When N migration by the interstitial mechanism in HfO2 (space group P21/c) (monoclinic, charge -3) is calculated with DFT (r2SCAN) (remark: The forms with the most distant displaced atom had only the larger supercell's lighter search, so a lower path is likelier than usual), the migration barrier along [0 0 1] is 1.30 eV, the upper limit of the migration energy within the (1 0 0) plane is 1.68 eV and the upper-bound migration barrier for 3D percolation is 2.84 eV.
When C interstitial migration in hexagonal La2O3 (charge state +4) is calculated with hybrid DFT (HSE06), the migration barrier within the (0 0 1) plane is 1.46 eV.